Within HSE06, one added water molecule (whole or as two hydroxyls) in amorphous In-Ga oxide (In:Ga = 2:1) (Fermi level at the conduction band minimum, against water vapour) (remark: a learned potential made the glass; not checked against measurements, and a related check on crystals missed; without dispersion) is found to have a SD of ΔH_f over void-adjacent sites, q = 0, 2 OH of 0.39 eV and a standard deviation of the formation energy over sites neighboring voids, charge state 0, undissociated of 0.57 eV.